Compound, Symmetry, Case, Theory, Remark, Defect formation energy [eV]
MoWTe4 (molybdenum tungsten telluride), No. 2, "neutral missing Te atom (VTe) (site 3 of 4), 24-atom supercell, referenced to the pure elements", rVV10, -, 2.73
HfTi2CN2, No. 44, "neutral missing N atom (VN) (site 2 of 2), 30-atom supercell, referenced to the pure elements", MACE-MPA-0 (machine-learned potential), -, 3.17
InSbSeTe2, No. 160, "neutral missing Te atom (VTe) (next to 3 In), 35-atom supercell, referenced to the pure elements", SevenNet-0+D3(BJ) (machine-learned potential), -, 0.74
HfSnS4 (hafnium tin sulfide), No. 164, "neutral Li interstitial (Li_i), 24-atom supercell, referenced to the pure elements", MACE-MPA-0+D3(BJ) (machine-learned potential), -, -1.91
SiSn, No. 44, "neutral missing Sn atom (VSn) (site 3 of 3), supercell of 30 atoms, under tin-rich conditions", LDA, -, 0.95
ZrSiO4, Imm2, "neutral Si vacancy, 36-atom cell, from the pure elements", GGA-PBEsol, -, 13.47
TiPtSe2Te2, Pm, "neutral Ti vacancy, 24-atom cell, from the pure elements", r²SCAN+rVV10, doubtful: it includes the strain energy of another functional's geometry, 3.94
Pb5CdTe6 (lead cadmium telluride), No. 2, "neutral missing Pb atom (VPb) (site 1 of 3), 24-atom supercell, referenced to the pure elements", PET-OMAD-S (machine-learned potential), -, 1.64
Hf3S5Se, No. 156, "neutral missing S atom (VS) (site 2 of 5), 36-atom supercell, referenced to the pure elements", PBE+D3(BJ), doubtful, 4.30
AlNbO4, Pbcn, "neutral O interstitial, 48-atom cell, from the pure elements", r²SCAN+D3(BJ)-ATM, doubtful: it includes the strain energy of another functional's geometry, 2.58
ZrTiS2Se2, P-3m1, "neutral Se vacancy, 24-atom cell, from the pure elements", PET-OMat-S (machine-learned potential), doubtful: it includes the strain energy of another functional's geometry, 2.13
stannite Cu2ZnGeS4, I-42m, "neutral Ge vacancy, 32-atom cell, from the pure elements", PW91, doubtful: it includes the strain energy of another functional's geometry, 2.85